DFT results

r2SCAN on HSE06 geometries predicts that the V_O–Ba_Hf complex in monoclinic HfO2 (P2_1/c, no. 14) (q = -3, S = 1/2, 3-fold coordinated O site with a mean Hf–O distance of 2.08 Å, approximate C1 symmetry) has a combined contribution of all barium atoms to the net spin magnetisation of 0.02 electrons, a combined contribution of all hafnium atoms to the net spin magnetisation of 0.65 electrons and a combined contribution of all oxygen atoms to the net spin magnetisation of 0.33 electrons.